crystal; space group; functional; remark; mixing energy relative to GeSbTe3 and SiSbTe3 in the R3m structure [meV/atom]
monoclinic Si2GeSb3Te9; Cm; DFT-LDA; doubtful: it includes the strain energy of another functional's geometry; -2.7